According to MACE-MPA-0 (machine-learned potential), ScCu3Ga2 in P63/mmc, no. 194 (remark: without LO-TO splitting) has a highest Γ-point phonon frequency of 208 cm⁻¹.
At the PET-OMat-S (machine-learned potential) level, a Ca5PdAg4(101) slab in P4/mmm, no. 123 (film 3.5 angstroms in thickness) shows a specific surface energy of 0.68 J/m2.
At the GFN1-xTB (tight binding) level, NbW3S7Te in P3m1, no. 156 shows a N(E) within ~0.4 eV of E_F of 0.276 states/eV per atom.
According to DFT-HSE06, a MnCo5Ga4(110) slab in P4/mmm, no. 123 (film 4.0 angstroms in thickness) (remark: doubtful) has a workfunction of 4.36 eV.
According to DFT-PBEsol, a scandium dopant on an yttrium site (Sc_Y) in YGaAl6N8 in P-42m, no. 111 (site fraction 1/4) has a substitution energy E_sub of -1.15 eV.
At the r²SCAN+SOC level, SrMg2As2 in P-3m1 (remark: doubtful: it includes the strain energy of another functional's geometry) shows a formation enthalpy of -1.17 eV atom⁻¹.
At the DFT-HSE06 level, a Sc5ZrIn4(110) slab in P4/mmm, no. 123 (film 7.0 angstroms in thickness) shows a workfunction of 3.86 eV.
At the DFT (LDA) level, Co2Al3 in I4/mmm, no. 139 (remark: doubtful: it includes the strain energy of another functional's geometry) shows a formation enthalpy of -0.50 eV atom⁻¹.
At the DFT-r2SCAN level, a platinum dopant on an iridium site (Pt_Ir) in MgMoIr2 in P4/mmm, no. 123 (site fraction 1/16) shows a substitution energy E_sub of -0.57 eV.
According to DFT-r2SCAN, a Ti3Cu2Al4(010) slab in C2/m, no. 12 (film 4.2 angstroms in thickness) has a specific surface energy of 1.75 J/m2.
According to PBEsol+D3, InSn5GaBi in P4/mmm, no. 123 (remark: doubtful: it includes the strain energy of another functional's geometry) has a formation enthalpy of 0.02 eV atom⁻¹.
According to DFT-PBEsol, BaSnO2 in Pmmn, no. 59 has an ε(0) of 9.4.